Computed values

[LAK with a full core hole on r2SCAN geometries] amorphous phase of InGaZnO4 (3 K/ps quench), O atom (neighbours Ga at 1.84 Å (which has 4 O), Ga at 1.87 Å (4 O), Zn at 1.97 Å (4 O)), non-defective cell, melt-quench realization 4, spectrum broadened by 1 eV, photon energies calibrated using the experimental ZnO peak (remark: such values missed their lab check; a learned potential made the glass): oxygen K-edge XAS onset (0.25 Mb cross-section threshold) = 532.59 eV, centroid energy of the O K-edge absorption spectrum between 528 and 548 eV = 538.57 eV, energy position E_max of the only O K-edge XAS maximum = 535.4 eV